First-principles data

LAK on r2SCAN geometries gives a Zn atom (neighbours O at 2.07, 2.07, 2.09, 2.11 and 2.22 Å; nearest metal Zn at 2.95 Å; 4.59 Å from the defect) at an O vacancy (charge +1; the missing O was bonded to 3 Ga; nearest metals Ga at 1.9 Å, Ga at 2.1 Å, Ga at 2.4 Å, Ga at 2.8 Å and Zn at 3.1 Å) in amorphous Ga-Zn mixed oxide with a molar Ga-to-Zn ratio of 2:1 (remark: a learned potential made the glass; this form is never the stable one in HSE06) a s-orbital spin population in the atom's PAW sphere of 0.003 electrons, a p-orbital spin population in the atom's PAW sphere of 0.002 electrons and a l = 2 spin population in the atom's PAW augmentation sphere of 0.001 electrons.

r2SCAN+rVV10 predicts that the reaction SiCl2(g) + H* → SiHCl2* (insertion in a surface bond) at a surface Ge atom on H-covered Ge(001)-2×1 (2.56 nm² cell) has a product-state bond length of the newly formed Si–Ge bond of 2.38 Å and a product-state bond length of the newly formed Si–H bond of 1.48 Å.

r2SCAN predicts that the recoil ejection of O from the surface of initially bare TiN(100), then modified (N replaced by O: 8.4 per nm²) (kick along the outward normal to the O atom, which has 5 O-Ti bonds to the surface and lies 0.18 Å below the highest atom, 0.71 nm² cell at 0 K) (remark: not checked against measurements) has a neutral O removal energy at frozen geometry of 8.44 eV.

r2SCAN+rVV10 predicts that the reaction Ru(chd)(CO)3 → Ru(chd)(CO)3* (between the inhibitors; Ru(chd)(CO)3 = tricarbonyl(1,3-cyclohexadiene)ruthenium) at a full inhibitor layer of trimethoxy(propyl)silane (bound by Si(nPr)(OMe)3 → SiC6H15O3* + ½ H2; 1.9 per nm²) on bare Ru(0001) slab (simulation cell cross-section 1.57 nm²) (remark: not checked against measurements; the inhibitors move aside, over an unknown barrier; the top may be a constrained point on the way into the layer) has an apparent activation energy relative to the separated reactants of 0.57 eV and an activation energy Ea referenced to the adsorbed state of 1.27 eV.